Computed values

compound; space group; system; functional; result
ZnSiN2; R3m; at 10 GPa; PBE+D3(BJ); electron effective mass 0.44 m_e
BaSrZr₂O₆; P4/mmm; -; PBE0; theoretical smallest direct gap 5.865 eV